DFT results

Crystal & Symmetry & System & Method & Result \\
\hline
trigonal HfTiSn$_3$S$_5$Se$_5$ & P3m1 & -0.75% (0001) biaxial strain & PBE+D3(BJ) & lattice parameter a 3.655 Å; c-axis lattice parameter 29.52 Å; calculated density 5.531 g/cm^3; average nearest-neighbor distance 2.594 Å; shortest Se–X distance (X in the first shell) 2.669 Å; maximum first-shell bond length around selenium 2.683 Å \\
warwickite Fe2BO4 & Pnma & - & PBE+U & lattice parameter a 9.537 Å; unit-cell parameter b 3.186 Å; c-axis lattice parameter 9.457 Å \\
tetragonal AlPd$_{3}$Zr$_{2}$Cl$_{2}$ & I-4m2, #119 & at 1.5 GPa & PBE+D3(BJ) & lattice parameter a 3.471 Å; c-axis lattice parameter 25.75 Å; calculated density 6.420 g/cm^3; average nearest-neighbor distance 2.577 Å; shortest Pd–X distance (X in the first shell) 2.454 Å; maximum first-shell bond length around palladium 2.738 Å \\
orthorhombic MnSnAs & Fddd & - & GGA-PBE & lattice parameter a 5.026 Å; unit-cell parameter b 9.409 Å; c-axis lattice parameter 18.39 Å \\
KLaRu2O6 & I-42m & +0.75% biaxial strain in the (001) plane & r²SCAN & lattice parameter a 5.556 Å; c-axis lattice parameter 7.937 Å; calculated density 6.453 g/cm^3; average nearest-neighbor distance 2.105 Å; shortest Ru–X distance (X in the first shell) 1.984 Å; maximum first-shell bond length around ruthenium 1.998 Å \\
orthorhombic LiAgS$_2$ & Pnnm & - & GGA-PBEsol & lattice parameter a 6.086 Å; unit-cell parameter b 6.662 Å; c-axis lattice parameter 3.549 Å; calculated density 4.130 g/cm^3; average nearest-neighbor distance 2.438 Å \\
monoclinic PbCdS$_2$ & Cm & - & GGA-PBEsol & lattice parameter a 12.87 Å; unit-cell parameter b 4.209 Å; c-axis lattice parameter 16.93 Å; calculated density 5.683 g/cm^3; average nearest-neighbor distance 2.581 Å; lattice angle β of the conventional cell 101.8 degrees \\
orthorhombic Mn$_2$Sb$_2$Sn$_4$O$_{13}$ & Imm2 & - & PBE+U & lattice parameter a 7.341 Å; unit-cell parameter b 7.385 Å; c-axis lattice parameter 10.29 Å \\